an O vacancy with added 2 H near the interface of orthorhombic Hf0.5Zr0.5O2(100) on amorphous Al2O3, 0.7 Å into the amorphous Al2O3 from interface 1
functional: DFT-r2SCAN
remark: one site in one model; shallow levels aren't counted; the passivant doesn't stay bonded at the defect
most stable charge state for E_F at the valence band maximum of orthorhombic Hf0.5Zr0.5O2: 4 e
q_stable at E_F = E_CBM of orthorhombic Hf0.5Zr0.5O2: 0.00 e

substitutional Si on the Hf site near the interface of orthorhombic Hf0.5Zr0.5O2(100) on amorphous SiO2, site 6.3 Å deep in the orthorhombic Hf0.5Zr0.5O2 layer from interface 1, bound to 7 O atoms
functional: DFT-HSE06
remark: one site in one model; shallow levels aren't counted
most stable charge state for E_F at the valence band maximum of orthorhombic Hf0.5Zr0.5O2: 2 e
q_stable at E_F = E_CBM of orthorhombic Hf0.5Zr0.5O2: -2 e